According to rev-vdW-DF2, an ordered monolayer of the carboxylic acid C5H10O2 (R-COOH → RCOO* + ½ H2, R = butyl) on Ta(110) (clean surface) (remark: this kind of calculation missed its lab check; at one density or more, a carboxylate has bent over, and binds through its carbon too) has a packing density with the lowest energy per molecule (out of 3.72, 4.35 and 5.21) of 3.72 molecules/nm².

According to rev-vdW-DF2, an ordered monolayer of the amine C4H11N (R-NH2 → RNH2*, R = butyl) on uncoated wurtzite-phase ZnO (10-10) (remark: this kind of calculation missed its lab check) has a packing density with the lowest energy per molecule (out of 2.98, 3.98 and 4.47) of 2.98 molecules/nm².

According to optB88-vdW on rev-vdW-DF2 geometries, an ordered monolayer of the amine C10H6F17N (R-NH2 → RNH2*, R = 1H,1H,2H,2H-perfluorodecyl) on Co(0001) (clean surface) (remark: this kind of calculation missed its lab check) has a packing density with the lowest energy per molecule (out of 2.72, 3.17 and 3.81) of 3.17 molecules/nm².

According to optB88-vdW on rev-vdW-DF2 geometries, an ordered monolayer of the phosphonic acid C6H7O3P (R-PO(OH)2 → RPO3* + H2, R = phenyl) on Pt(111) (clean surface) (remark: this kind of calculation missed its lab check) has a packing density with the lowest energy per molecule (out of 3.75, 4.28 and 5) of 5.00 molecules/nm².